First-principles data

r2SCAN+U gives SrCu2(SeO3)2Cl2 in P2_1, monoclinic a total magnetic moment per atom of 0.00 μ_B/atom.
r2SCAN+U gives Li6Fe5O12 in C2, monoclinic a hole effective mass at 10 degrees from the crystallographic c direction of 1.5 m_0, a hole effective mass along the b axis of 2.8 m_0 and an effective hole mass along a direction tilted 10° from the normal to the b–c plane of 8.6 m_0.
DFT (r2SCAN) gives NaAgZnF4 in Imma, orthorhombic a conduction-band density-of-states effective mass of 0.55 m_0, an effective density of states at the conduction band edge at 300 K of 1e+19 per cm³, an energy separation to the next conduction band of 4.06 eV, a mh of 6.6 m_0, an effective hole mass for density of states calculations of 12 m_0 and an effective density of states in the valence band at 300 K of 1e+21 per cm³.
hybrid DFT (HSE06) gives LiCuCl4 in P2_1/c, monoclinic a calculated electronic band gap of 1.56 eV.
hybrid DFT (HSE06) gives CsRbNpS3 in C2/c, monoclinic a calculated minimum direct band gap of 2.23 eV.
r2SCAN+rVV10 predicts that Rb2RuBr4F2 in C2/m, monoclinic has a principal EFG component Vzz at the F site of 11.8 ×10²¹ V/m² and a quadrupole asymmetry parameter for fluorine of 0.02.
r2SCAN+rVV10 predicts that Cs2Hg3Se4 in Ibam has a stiffness matrix element C11 of 37.5 GPa, a stiffness matrix element C12 of 19.9 GPa, a stiffness matrix element C13 of 16.4 GPa, a stiffness matrix element C22 of 39.6 GPa, a stiffness matrix element C23 of 19.0 GPa and a stiffness matrix element C33 of 36.7 GPa.
DFT (r2SCAN) predicts that Hf3ZnAl2 in P4/mmm, tetragonal has a free-carrier plasma energy without interband screening of 4.86 eV, a minimum unscreened plasma energy over polarizations of 3.68 eV, an energy of the lowest-lying plasmon of 16.79 eV, a −Re(ε)/Im(ε) at a wavelength of 633 nm of 0.03, a fraction of incident sunlight absorbed by an opaque specimen of 42 % and a fraction of daylight transmitted by a 10-nm-thick film of 28 %.
DFT (r2SCAN) predicts that Ti10BSb6 in P-31m has a CIELAB lightness L* of 76, an a* value of -2, a b* coordinate in CIELAB colour space of 6 and a C* value in CIELAB color space of 6.
r2SCAN shifted to the HSE06 gap predicts that Rb2NaNpO4 in P2/m has an optical absorption edge at 1 μm⁻¹ (direct transitions only) of 3.47 eV, a calculated absorption edge offset above Eg of 0.17 eV, an optical absorption edge at 10 μm⁻¹ (direct transitions only) of 3.50 eV, an α_dir(589 nm) of 0.00 per μm and an ideal PCE at 0.5 μm absorber thickness (direct transitions only) of 1.3 %.
DFT (r2SCAN) gives YbPtSi in Pnma, orthorhombic a volume-normalized absorption cross section of a small nanosphere in water (400–700 nm) of 21 μm²/μm³ and a volume-normalized absorption cross section of a small nanosphere in water (700–1350 nm) of 6.6 μm²/μm³.
DFT (r2SCAN) predicts that MgPd2P in Pnma, orthorhombic has a bulk resistivity times mean free path along the axis where the product is largest of 47.4 ×10⁻¹⁶ Ω m².
r2SCAN+rVV10 gives Cu3ZrTe4 in P-43m a 5p orbital population per Te atom (occupied states) of 4.5 and an occupied Te 5p band centre relative to EF of -2.44 eV.
DFT (r2SCAN) gives Mg2Ga4Al in I4/mmm a DOS at EF of 0.24 per eV per atom.
DFT (r2SCAN) gives YMg2Pt in Cmcm a stiffness matrix element C44 of 34.2 GPa, a stiffness matrix element C55 of 55.2 GPa and a stiffness matrix element C66 of 27.9 GPa.
DFT (r2SCAN) gives Ba8Au2In3 in Cmmm a mean Bader effective charge QB of Ba of 0.99 e, a mean Bader effective charge QB of Au of -1.75 e and a mean Bader effective charge QB of In of -1.48 e.